1. UB2C (R-3m), P_C, 1 in every 6 substituted: HSE03 density of states within about 0.4 eV of the Fermi level 0.290 states/eV per atom, spin polarisation near the Fermi level 16.82 %, net spin moment of the cell 10.93 μB, largest spin moment on one atom 1.637 μB
2. TaB2 (tantalum diboride) (P-3m1), Ba_Ta, 1 in every 18 substituted: mBEEF density of states within about 0.4 eV of the Fermi level 0.295 states/eV per atom